Computed values

formula & space group & case & functional & remark & result \\
\hline
AlB2-type ScB$_2$ & P6/mmm & - & linear response in r2SCAN & - & electron-phonon coupling λ 0.32 \\
(211)-oriented Sc$_4$PtAu$_3$ surface & Im$\bar{3}$m & - & DFT-r2SCAN & - & work function 3.46 eV \\
(017)-oriented Fe$_5$CoB$_2$ surface & Amm2 & - & DFT-r2SCAN & - & surface energy 2.60 J/m² \\
Mg2AsI5Br2 & P-1 & - & DFT-HSE06 & - & formation energy -0.91 eV per atom \\
Zr$_6$TeS$_{17}$ & Pm & carriers: holes & DFT-HSE06 & or more & hole mass in HSE06, in the heaviest direction 50 mₑ \\
ordered Mg$_{0.5}$Zn$_{0.5}$Sc$_3$Ti$_4$N$_8$ & Pmm2 & - & r2SCAN, from the optical spectrum & - & plasma energy of the free electrons 4.09 eV \\
LaAlN$_2$ & I$\bar{4}$2d & - & DFT-HSE06 & without LO-TO splitting & highest zone-center phonon frequency 695 cm⁻¹ \\
CsCu$_3$O$_2$ & P$\bar{3}$m1 & temperature: 300, bands: hse06, carriers: holes, doping: 19 & strained cells' levels (r2SCAN, without spin-orbit coupling) & - & holes' deformation potential 1.0 eV \\